Relaxed structures from a DFT study of these cases:
- a Zn vacancy with added 2 H near the interface of amorphous Al2O3 on ZnO(11-20)
- a Zn vacancy near the interface of amorphous Al2O3 on ZnO(11-20)

They can include metastable forms and reference structures, such as a clean host or a free molecule. Learned potentials proposed many of the starting structures, and made any amorphous part.

A periodic cell (Al50H2O139Zn63, charge +1, net moment 1 μB), relaxed in r2SCAN:
254
Lattice="11.2082 0 0 0 10.4233 0 0 0 24.4161" pbc="T T T"
Zn 7.517 2.696 0.27
O 3.931 7.175 0.522
O 9.646 1.751 0.592
Zn 3.813 5.175 0.617
O 7.55 10.067 0.6
Zn 9.542 10.215 0.591
O 7.543 4.611 0.718
Zn 1.852 2.63 0.79
O 1.855 4.633 0.759
O 9.458 7.295 0.846
Zn 1.979 7.927 0.768
Zn 7.625 7.953 0.816
O 1.987 9.826 0.815
Zn 3.734 0.086 0.942
O 3.771 2.093 0.854
Zn 9.299 5.269 0.937
O 6.713 2.095 2.19
Zn 6.719 0.139 2.306
Zn 10.331 2.535 2.254
O 4.725 4.662 2.287
Zn 6.626 5.218 2.264
Zn 4.815 7.819 2.255
O 4.868 9.807 2.348
O 10.37 9.787 2.347
O 1.021 1.977 2.387
Zn 4.87 2.694 2.399
O 10.393 4.533 2.371
O 1.113 7.194 2.433
O 6.674 7.209 2.353
Zn 10.471 7.831 2.433
Zn 1.022 10.414 2.356
Zn 1.023 5.242 2.466
O 3.896 1.973 3.946
O 9.459 1.97 3.924
Zn 7.602 2.632 3.856
O 7.572 4.607 3.917
O 3.907 7.214 3.908
O 7.604 9.797 3.901
Zn 2.022 2.58 3.968
O 2.018 4.56 3.996
Zn 3.865 5.238 3.954
Zn 9.448 5.181 3.993
O 9.477 7.162 3.999
Zn 2.043 7.844 4.022
Zn 7.613 7.813 3.968
O 2.024 9.812 3.979
Zn 3.901 10.412 3.975
Zn 9.471 10.417 3.968
O 6.701 1.953 5.497
Zn 10.422 2.568 5.533
O 4.81 4.558 5.541
O 1.082 1.949 5.579
Zn 4.835 2.576 5.572
O 10.424 4.547 5.579
Zn 1.078 5.182 5.611
Zn 6.674 5.194 5.551
O 1.093 7.161 5.614
O 6.693 7.17 5.589
Zn 4.83 7.804 5.56
Zn 10.432 7.787 5.599
O 4.833 9.775 5.574
O 10.431 9.767 5.575
Zn 1.093 10.397 5.596
Zn 6.701 10.396 5.551
Zn 7.639 2.542 7.127
O 7.637 4.52 7.127
O 7.66 9.735 7.139
O 3.906 1.914 7.166
O 9.508 1.913 7.155
Zn 2.053 2.557 7.176
O 2.027 4.532 7.204
Zn 9.497 5.149 7.212
Zn 3.899 5.153 7.188
O 3.905 7.126 7.162
O 9.503 7.129 7.206
Zn 2.049 7.766 7.226
Zn 7.634 7.763 7.216
O 2.052 9.742 7.19
Zn 9.514 10.36 7.225
Zn 3.94 10.355 7.258
O 6.737 1.87 8.742
Zn 6.702 5.125 8.749
O 1.107 1.915 8.789
Zn 4.865 2.484 8.8
Zn 10.44 2.521 8.768
O 4.852 4.494 8.761
O 10.44 4.495 8.813
Zn 1.095 5.132 8.831
O 1.116 7.122 8.849
O 6.732 7.096 8.844
Zn 4.848 7.732 8.801
Zn 10.451 7.736 8.812
O 4.9 9.663 8.77
O 10.471 9.712 8.838
Zn 6.72 10.309 8.792
Zn 1.096 10.379 8.764
Zn 2.108 2.547 10.347
Zn 7.667 2.474 10.345
O 7.666 4.451 10.304
O 7.724 9.657 10.347
O 9.534 1.81 10.373
O 3.947 2.095 10.415
Zn 3.929 4.988 10.43
O 3.943 6.988 10.383
O 9.555 7.053 10.417
Zn 2.117 7.625 10.441
O 1.993 9.659 10.411
O 1.994 4.547 10.46
Zn 9.525 5.063 10.475
Zn 7.674 7.699 10.461
H 2.896 10.015 10.477
Zn 9.566 10.242 10.532
H 4.926 9.686 10.569
O 5.017 9.565 11.542
Zn 10.53 2.384 11.924
O 1.202 1.788 11.982
O 6.79 1.794 12.033
Zn 6.801 5.041 11.986
Zn 4.862 7.687 12.007
Zn 4.856 2.346 12.076
O 10.523 4.348 12.067
O 4.928 4.466 12.091
Zn 10.453 7.608 12.071
Zn 6.764 10.196 12.063
Zn 1.132 5.147 12.19
O 6.739 7.028 12.22
O 1.227 7.189 12.226
O 10.508 9.592 12.201
Zn 1.164 10.234 12.223
O 8.032 4.109 13.116
O 9.234 6.511 13.211
O 8.037 9.267 13.206
O 2.687 9.436 13.211
O 2.476 4.221 13.296
O 9.331 1.524 13.406
O 3.593 1.666 13.437
Al 7.765 2.426 13.405
Al 2.064 2.508 13.401
O 3.78 6.776 13.388
Al 9.671 4.822 13.645
Al 4.035 5.009 13.571
Al 7.842 7.547 13.556
Al 2.327 7.761 13.563
Al 9.59 9.948 13.9
Al 3.739 0.077 14.178
O 0.649 2.863 14.364
O 0.229 5.527 14.353
O 5.405 10.082 14.404
O 11.163 0.272 14.583
O 6.804 1.992 14.802
Al 10.432 1.966 14.827
O 9.981 8.359 14.821
O 4.896 4.191 14.862
O 9.552 3.69 15.065
Al 11.168 7.061 15.144
O 1.401 8.117 15.088
Al 6.76 0.249 15.332
O 7.525 7.357 15.318
Al 1.287 4.317 15.379
O 8.549 10.379 15.501
O 2.61 0.276 15.655
O 2.741 5.541 15.691
Al 1.018 9.839 15.699
Al 6.173 3.226 15.924
O 2.444 3.022 16.06
O 6.859 4.878 16.24
Al 8.991 7.834 16.25
Al 3.784 4.143 16.29
O 4.964 7.72 16.318
Al 6.317 6.556 16.41
O 10.153 1.813 16.587
O 10.303 6.681 16.63
Al 9.93 3.566 16.797
Al 3.181 1.559 16.932
O 4.702 2.653 16.915
O 0.302 4.387 16.897
O 6.323 0.066 17.031
Al 3.431 6.735 16.972
Al 9.451 0.196 17.077
O 11.136 9.758 17.193
O 7.302 2.767 17.331
O 4.528 5.367 17.487
Al 5.023 9.127 17.635
O 1.721 6.811 17.729
O 8.74 8.814 17.677
O 3.928 0.073 17.875
Al 7.407 4.599 17.912
Al 0.16 5.918 17.989
O 7.194 6.61 17.992
Al 7.007 1.274 18.195
O 9.171 4.454 18.16
O 3.87 7.896 18.406
O 2.128 1.58 18.467
O 8.662 0.756 18.603
O 2.772 4.151 18.911
Al 7.6 8.109 18.867
Al 11.101 9.044 18.854
Al 1.308 3.057 19.113
Al 4.492 4.518 19.067
O 10.678 7.321 19.124
O 6.149 9.12 19.136
Al 2.826 0.132 19.229
O 6.251 4.185 19.23
Al 2.353 7.649 19.151
O 10.844 2.402 19.348
O 1.626 9.241 19.317
O 0.379 4.767 19.422
Al 9.957 3.966 19.75
O 6.277 1.489 19.895
Al 9.669 1.275 20.077
O 10.378 9.965 20.186
O 8.635 2.79 20.327
Al 5.728 10.272 20.443
Al 6.957 3.144 20.512
O 2.178 6.649 20.502
O 8.151 7.744 20.497
Al 9.796 6.971 20.643
Al 2.306 4.809 20.688
O 3.921 10.307 20.674
O 4.18 4.741 20.811
O 1.733 3.046 20.892
O 9.463 5.244 20.916
O 6.867 4.391 21.807
O 11.022 7.646 21.774
O 6.639 9.666 21.837
O 1.373 0.166 22.034
O 10.129 1.188 21.974
Al 10.866 9.937 21.955
Al 5.278 5.092 22.122
O 5.45 6.854 22.15
Al 7.094 7.798 22.113
Al 1.63 1.972 22.22
Al 1.595 7.104 22.152
O 1.816 5.281 22.381
Al 3.131 10.121 22.35
Al 8.627 4.954 22.503
O 2.922 8.281 22.55
O 3.287 1.586 22.734
O 8.461 6.799 22.795
O 8.755 3.308 23.127
Al 10.103 2.274 23.376
Al 4.569 7.931 23.412
O 10.149 9.234 23.444
O 0.657 2.769 23.516
O 4.625 4.181 23.521
O 6.116 1.583 23.638
O 10.283 5.322 23.603
Al 10.21 7.374 23.554
O 4.507 9.82 23.586
Al 6.351 10.173 23.606
Al 4.545 2.404 23.678
Al 0.827 5.092 23.783
O 6.382 8.262 23.81
O 0.855 6.997 23.925

A periodic cell (Al50H2O139Zn63, charge +3, net moment 1 μB), relaxed in r2SCAN:
254
Lattice="11.2082 0 0 0 10.4233 0 0 0 24.4161" pbc="T T T"
Zn 7.536 2.547 0.34
O 3.933 7.158 0.519
O 9.604 1.768 0.581
Zn 3.816 5.159 0.611
O 7.55 10.063 0.61
Zn 9.543 10.209 0.589
Zn 1.86 2.615 0.796
O 1.863 4.615 0.755
O 9.456 7.269 0.838
Zn 1.974 7.905 0.751
Zn 7.63 7.943 0.814
O 1.994 9.8 0.843
Zn 3.737 0.071 0.926
O 3.778 2.08 0.859
O 7.633 4.458 0.865
Zn 9.35 5.25 0.937
O 6.693 2.052 2.238
Zn 4.807 7.793 2.248
Zn 6.708 0.097 2.328
Zn 10.332 2.522 2.262
O 4.729 4.648 2.293
Zn 6.615 5.21 2.293
O 6.674 7.185 2.348
O 4.858 9.783 2.349
O 10.36 9.779 2.347
O 1.016 1.959 2.387
Zn 4.855 2.675 2.414
O 10.412 4.517 2.386
O 1.115 7.184 2.429
Zn 10.471 7.818 2.425
Zn 1.018 10.394 2.367
Zn 1.04 5.232 2.462
O 9.458 1.956 3.932
Zn 7.6 2.606 3.879
O 7.575 4.589 3.919
O 3.905 7.212 3.923
O 7.585 9.781 3.938
Zn 3.894 10.399 3.942
O 3.889 1.96 3.981
Zn 2.006 2.566 3.973
O 2.018 4.545 4.004
Zn 3.857 5.235 3.957
Zn 9.459 5.164 3.999
O 9.475 7.144 3.99
Zn 2.035 7.838 4.016
Zn 7.614 7.798 3.967
O 2.017 9.81 4.014
Zn 9.453 10.402 3.966
O 6.69 1.961 5.534
Zn 10.41 2.557 5.544
O 1.08 1.938 5.603
Zn 4.842 2.626 5.563
O 10.419 4.536 5.594
O 4.803 4.595 5.576
Zn 1.069 5.183 5.604
Zn 6.685 5.195 5.557
O 1.09 7.162 5.618
O 6.692 7.168 5.597
Zn 4.833 7.78 5.562
Zn 10.415 7.765 5.597
O 10.375 9.748 5.6
O 4.833 9.768 5.603
Zn 1.011 10.387 5.586
Zn 6.71 10.408 5.582
Zn 3.716 0.071 6.948
Zn 7.648 2.543 7.15
O 7.623 4.52 7.147
O 9.503 1.896 7.174
O 3.901 1.952 7.204
Zn 2.013 2.612 7.183
O 2.039 4.57 7.213
Zn 9.493 5.146 7.224
Zn 3.899 5.21 7.215
O 9.481 7.126 7.212
O 3.931 7.211 7.238
Zn 2.028 7.74 7.234
Zn 7.619 7.76 7.223
O 2.006 9.73 7.215
O 7.576 9.743 7.23
Zn 9.47 10.344 7.251
O 1.134 1.912 8.811
O 6.734 1.875 8.785
Zn 10.44 2.507 8.778
Zn 4.922 2.566 8.756
O 4.829 4.517 8.816
O 10.435 4.479 8.823
Zn 1.079 5.12 8.843
Zn 6.706 5.149 8.763
O 1.086 7.103 8.843
Zn 10.427 7.74 8.81
Zn 1.069 10.377 8.801
O 6.716 7.121 8.872
Zn 4.842 7.713 8.889
O 10.448 9.717 8.863
Zn 6.799 10.336 8.924
O 5.006 9.624 9.551
O 7.649 4.481 10.325
O 9.544 1.821 10.395
Zn 7.689 2.511 10.379
Zn 2.063 2.557 10.384
O 3.873 7.012 10.424
O 9.558 7.051 10.424
O 1.97 9.63 10.429
H 4.145 1.038 10.545
O 4.018 2.003 10.473
O 2.013 4.515 10.466
Zn 3.91 5.054 10.477
Zn 9.524 5.065 10.48
Zn 2.024 7.599 10.452
Zn 7.696 7.705 10.475
O 7.75 9.66 10.46
H 2.922 9.815 10.534
Zn 9.585 10.256 10.58
O 4.914 9.664 11.066
Zn 10.55 2.395 11.946
O 1.234 1.781 12.004
O 6.779 1.806 12.042
Zn 6.808 5.103 12.011
Zn 4.837 7.761 11.962
O 10.518 4.356 12.071
O 4.918 4.51 12.116
Zn 10.435 7.6 12.093
Zn 6.678 10.2 12.089
Zn 1.119 5.142 12.216
O 6.694 7.101 12.223
O 1.214 7.183 12.245
O 10.518 9.58 12.224
Zn 1.163 10.228 12.247
Zn 4.944 2.517 12.289
O 8.019 4.114 13.108
O 2.769 9.429 13.142
O 9.185 6.512 13.194
O 8.015 9.304 13.239
O 2.488 4.221 13.282
O 9.348 1.526 13.399
O 3.615 1.67 13.423
Al 7.791 2.429 13.409
Al 2.078 2.512 13.443
O 3.801 6.822 13.376
Al 9.655 4.834 13.649
Al 4.006 5.065 13.629
Al 7.824 7.58 13.569
Al 2.337 7.776 13.551
Al 9.604 9.948 13.907
Al 3.766 0.077 14.157
O 5.473 10.086 14.179
O 0.634 2.883 14.345
O 0.225 5.541 14.345
O 11.195 0.279 14.572
O 6.8 1.975 14.778
Al 10.437 1.966 14.828
O 4.909 4.164 14.836
O 9.986 8.352 14.812
O 9.54 3.688 15.059
Al 11.189 7.076 15.149
O 1.419 8.143 15.066
Al 6.798 0.212 15.254
O 7.525 7.373 15.325
Al 1.286 4.324 15.364
O 8.584 10.398 15.496
O 2.653 0.264 15.622
O 2.78 5.538 15.626
Al 1.037 9.851 15.705
Al 6.188 3.213 15.915
O 2.458 3.01 16.003
O 6.861 4.875 16.227
Al 3.799 4.129 16.273
O 4.966 7.723 16.287
Al 9.002 7.825 16.254
Al 6.322 6.556 16.408
O 10.178 1.818 16.586
O 10.321 6.681 16.627
Al 9.941 3.568 16.789
O 6.303 0.039 16.941
Al 3.197 1.555 16.924
O 4.707 2.642 16.898
O 0.316 4.389 16.881
Al 3.45 6.736 16.951
Al 9.47 0.203 17.078
O 11.157 9.765 17.186
O 7.302 2.75 17.313
O 4.531 5.361 17.461
Al 5.03 9.12 17.621
O 1.746 6.801 17.699
O 8.761 8.818 17.673
O 3.938 0.071 17.865
Al 7.414 4.592 17.897
Al 0.181 5.916 17.981
O 7.204 6.615 17.982
O 9.175 4.444 18.15
Al 6.989 1.242 18.151
O 2.129 1.571 18.44
O 3.891 7.885 18.393
O 8.652 0.757 18.59
Al 11.118 9.049 18.849
O 2.779 4.137 18.886
Al 7.614 8.113 18.86
Al 1.314 3.044 19.104
Al 4.494 4.517 19.05
O 10.707 7.323 19.11
Al 2.369 7.641 19.135
O 6.171 9.145 19.107
Al 2.834 0.131 19.22
O 6.253 4.183 19.208
O 10.845 2.393 19.343
O 1.643 9.234 19.304
O 0.391 4.758 19.407
Al 9.968 3.96 19.734
O 6.276 1.482 19.865
Al 9.664 1.269 20.069
O 10.386 9.966 20.18
O 8.641 2.792 20.34
Al 5.732 10.271 20.433
Al 6.951 3.131 20.479
O 2.177 6.642 20.485
O 8.163 7.74 20.493
Al 9.814 6.975 20.616
Al 2.308 4.801 20.67
O 3.925 10.303 20.667
O 4.181 4.736 20.795
O 1.744 3.034 20.879
O 9.479 5.25 20.89
O 6.872 4.386 21.78
O 11.019 7.636 21.773
O 6.636 9.655 21.83
O 1.371 0.167 22.038
O 10.11 1.185 21.976
Al 10.865 9.94 21.954
Al 5.277 5.084 22.106
O 5.453 6.846 22.148
Al 1.595 7.09 22.139
Al 7.096 7.79 22.104
Al 1.643 1.97 22.216
Al 3.132 10.111 22.34
Al 8.62 4.958 22.443
O 1.821 5.269 22.367
O 2.915 8.27 22.551
O 3.296 1.58 22.739
O 8.449 6.772 22.802
O 8.734 3.321 23.119
Al 10.105 2.28 23.364
Al 4.566 7.918 23.406
O 10.149 9.229 23.444
O 0.655 2.768 23.512
O 4.651 4.173 23.521
Al 10.211 7.37 23.544
O 10.282 5.275 23.601
O 4.507 9.805 23.581
Al 6.35 10.153 23.602
O 6.126 1.562 23.654
Al 4.556 2.396 23.682
Al 0.836 5.06 23.769
O 6.389 8.253 23.811
O 0.844 6.969 23.92

A periodic cell (Al50H2O139Zn63, charge +3, net moment 1 μB), relaxed in r2SCAN:
254
Lattice="11.2082 0 0 0 10.4233 0 0 0 24.4161" pbc="T T T"
Zn 7.54 2.556 0.34
O 3.931 7.163 0.522
O 9.601 1.77 0.582
Zn 3.814 5.164 0.614
O 7.548 10.067 0.621
Zn 9.541 10.213 0.594
Zn 1.856 2.621 0.796
O 1.862 4.622 0.759
O 9.456 7.274 0.844
Zn 1.976 7.912 0.76
Zn 7.63 7.949 0.827
O 1.99 9.806 0.847
Zn 3.732 0.079 0.925
O 3.774 2.086 0.857
O 7.628 4.466 0.867
Zn 9.347 5.256 0.94
O 6.685 2.058 2.236
Zn 6.699 0.103 2.335
Zn 10.324 2.526 2.263
O 4.724 4.654 2.296
Zn 6.61 5.213 2.296
Zn 4.802 7.797 2.254
O 4.851 9.786 2.346
O 1.007 1.962 2.382
Zn 4.848 2.682 2.413
O 10.406 4.52 2.388
O 1.111 7.188 2.431
O 6.669 7.189 2.355
Zn 10.467 7.822 2.434
O 10.353 9.781 2.351
Zn 1.009 10.399 2.371
Zn 1.034 5.237 2.465
O 9.443 1.957 3.926
Zn 7.586 2.607 3.881
O 7.566 4.59 3.921
O 3.896 7.216 3.927
O 7.567 9.783 3.946
Zn 3.878 10.401 3.932
O 3.875 1.962 3.971
Zn 1.993 2.567 3.97
O 2.01 4.546 4.004
Zn 3.846 5.24 3.957
Zn 9.45 5.165 4
O 9.465 7.143 3.993
Zn 2.026 7.844 4.021
Zn 7.605 7.801 3.976
O 2 9.815 4.019
Zn 9.435 10.404 3.963
O 6.67 1.96 5.53
Zn 10.389 2.556 5.542
O 1.057 1.937 5.588
Zn 4.825 2.632 5.553
O 10.407 4.534 5.594
O 4.794 4.601 5.575
Zn 1.058 5.181 5.604
Zn 6.676 5.195 5.559
O 1.077 7.158 5.614
O 6.684 7.167 5.604
Zn 4.825 7.781 5.568
Zn 10.401 7.761 5.605
O 10.343 9.742 5.596
O 4.814 9.767 5.59
Zn 0.976 10.386 5.593
Zn 6.689 10.407 5.592
Zn 3.66 0.073 6.898
O 7.609 4.513 7.148
O 3.875 1.944 7.178
O 9.469 1.891 7.161
Zn 7.619 2.535 7.151
Zn 1.987 2.61 7.171
O 2.035 4.569 7.208
Zn 9.481 5.14 7.225
Zn 3.891 5.217 7.215
O 9.468 7.119 7.219
Zn 2.02 7.739 7.226
Zn 7.607 7.756 7.235
O 1.971 9.723 7.205
Zn 9.437 10.338 7.248
O 3.932 7.221 7.252
O 7.532 9.737 7.251
Zn 4.892 2.537 8.735
O 6.703 1.845 8.784
O 1.101 1.89 8.772
Zn 10.428 2.491 8.755
O 4.823 4.487 8.802
O 10.435 4.465 8.812
Zn 1.076 5.132 8.839
Zn 6.689 5.143 8.76
O 1.097 7.098 8.839
Zn 10.446 7.742 8.803
O 10.422 9.713 8.835
O 6.696 7.115 8.887
Zn 4.824 7.743 8.91
Zn 1.102 10.329 8.87
Zn 6.752 10.307 8.957
O 4.984 9.609 9.72
Zn 2.025 2.53 10.336
O 7.657 4.458 10.305
H 3.951 0.943 10.385
O 9.53 1.812 10.383
O 3.958 1.921 10.422
Zn 7.677 2.49 10.356
O 2 4.481 10.448
Zn 3.881 5.021 10.443
O 3.861 6.968 10.415
O 9.575 7.035 10.42
Zn 2.074 7.775 10.392
Zn 9.532 5.054 10.462
Zn 7.721 7.68 10.467
O 7.749 9.632 10.465
O 1.93 9.679 10.473
Zn 9.569 10.245 10.535
O 4.987 9.523 11.229
Zn 10.498 2.427 11.936
Zn 4.926 7.582 11.921
O 1.184 1.825 11.986
O 6.775 1.789 12.038
Zn 6.823 5.043 11.994
Zn 0.979 10.297 11.98
O 10.528 4.377 12.071
O 4.926 4.452 12.077
Zn 10.467 7.584 12.075
Zn 6.715 10.178 12.101
Zn 4.913 2.438 12.185
Zn 1.143 5.146 12.174
O 6.763 7.03 12.237
O 1.243 7.182 12.221
H 3.329 9.532 12.191
O 10.427 9.564 12.237
O 8.046 4.106 13.11
O 2.913 9.408 13.085
O 9.239 6.525 13.232
O 2.497 4.212 13.264
O 7.986 9.295 13.296
O 9.341 1.535 13.405
O 3.588 1.651 13.388
Al 7.779 2.426 13.404
Al 2.054 2.512 13.411
O 3.833 6.772 13.365
Al 2.357 7.701 13.52
Al 4.037 5.007 13.594
Al 7.854 7.56 13.593
Al 9.683 4.838 13.657
Al 9.593 9.954 13.924
Al 3.812 0.142 14.242
O 0.265 5.549 14.35
O 5.474 10.107 14.268
O 0.648 2.888 14.363
O 11.189 0.295 14.564
O 6.817 1.98 14.791
Al 10.439 1.979 14.831
O 4.922 4.153 14.837
O 10.007 8.377 14.842
O 1.446 8.182 14.991
O 9.562 3.705 15.072
Al 0 7.09 15.132
Al 6.822 0.225 15.292
O 7.555 7.361 15.348
Al 1.302 4.328 15.377
O 8.601 10.415 15.519
O 2.643 0.264 15.613
O 2.788 5.543 15.643
Al 1.018 9.864 15.693
Al 6.203 3.215 15.927
O 2.472 3.014 16.025
O 6.869 4.876 16.239
Al 3.814 4.136 16.277
O 4.984 7.727 16.299
Al 9.028 7.824 16.276
Al 6.339 6.558 16.424
O 10.195 1.828 16.594
O 10.36 6.691 16.625
Al 9.962 3.577 16.801
Al 3.202 1.572 16.947
O 4.721 2.642 16.904
O 0.337 4.394 16.896
O 6.325 0.049 16.977
Al 3.47 6.738 16.964
Al 9.488 0.216 17.093
O 11.173 9.771 17.189
O 7.317 2.755 17.326
O 4.549 5.362 17.47
Al 5.046 9.125 17.636
O 1.763 6.82 17.7
O 8.781 8.821 17.69
O 3.935 0.067 17.854
Al 7.427 4.594 17.909
Al 0.203 5.925 17.986
O 7.219 6.618 17.998
Al 7.01 1.253 18.175
O 9.19 4.454 18.156
O 3.912 7.886 18.408
O 2.142 1.579 18.457
O 8.671 0.764 18.604
O 2.792 4.145 18.894
Al 7.627 8.119 18.873
Al 11.131 9.052 18.854
Al 1.325 3.055 19.114
Al 4.507 4.524 19.063
O 10.72 7.327 19.114
Al 2.386 7.649 19.143
O 6.181 9.147 19.123
Al 2.846 0.133 19.225
O 6.264 4.185 19.219
O 1.656 9.239 19.309
O 10.858 2.403 19.35
O 0.405 4.768 19.416
Al 9.981 3.97 19.742
O 6.291 1.488 19.882
Al 9.68 1.278 20.081
O 10.401 9.972 20.183
O 8.654 2.802 20.344
Al 5.747 10.276 20.447
Al 6.965 3.139 20.495
O 2.185 6.648 20.491
O 8.176 7.749 20.504
Al 9.826 6.983 20.621
Al 2.318 4.809 20.68
O 3.938 10.307 20.668
O 4.191 4.744 20.805
O 1.754 3.044 20.888
O 9.491 5.259 20.898
O 6.881 4.396 21.791
O 11.028 7.652 21.776
O 6.648 9.661 21.843
O 1.379 0.17 22.039
O 10.117 1.185 21.979
Al 10.873 9.938 21.959
Al 5.287 5.092 22.116
Al 1.602 7.1 22.144
Al 7.104 7.796 22.116
Al 1.649 1.974 22.22
O 5.461 6.854 22.153
Al 3.14 10.117 22.342
O 1.827 5.28 22.375
Al 8.632 4.965 22.452
O 2.923 8.278 22.551
O 3.304 1.584 22.736
O 8.456 6.779 22.81
O 8.744 3.327 23.122
Al 10.108 2.281 23.367
Al 4.571 7.924 23.412
O 10.151 9.235 23.45
O 0.659 2.764 23.515
O 4.655 4.179 23.527
O 10.287 5.287 23.607
Al 10.213 7.377 23.553
O 4.511 9.811 23.585
Al 6.353 10.158 23.613
O 6.13 1.568 23.656
Al 4.56 2.402 23.684
Al 0.84 5.076 23.776
O 6.391 8.256 23.821
O 0.848 6.981 23.924
